Simulation summary

At the TASK on r²SCAN geometries level, GaAlAs2 (P-4m2) with Cd on 12.5% of the Al sites (1.4×10²¹ cm⁻³) (ordered alloy, periodic array of neutral dopants, at the undoped r2SCAN lattice, no spin-orbit coupling) (remark: not checked against measurements) shows an E<sub>c</sub>(Γ) − E<sub>CBM</sub> in the undoped host of 0.159 eV, a Γ-valley energy relative to the conduction band edge (doped minus undoped) of -0.031 eV, an energy of the conduction-band valley on the Γ→M line at 0.94 of its length relative to the CB minimum, undoped host of 0.352 eV and a doping-induced change in the energy of the conduction valley at 0.94 of the way along Γ→M relative to the CBM of 0.049 eV.
According to r²SCAN, Ge (Fd-3m) with Se on 0.781% of the Ge sites (3.4×10²⁰ cm⁻³) (periodic array of neutral dopants, at the undoped r2SCAN lattice, no spin-orbit coupling, conduction band edge taken at L) (remark: not checked against measurements; its carriers are neither clearly free nor bound) has an E<sub>c</sub>(Γ) − E<sub>CBM</sub> in the undoped host of -0.062 eV, a Γ-valley energy relative to the conduction band edge (doped minus undoped) of -0.011 eV and an E<sub>c</sub>(0.81 ΓX) − E<sub>CBM</sub> in the undoped host of 0.346 eV.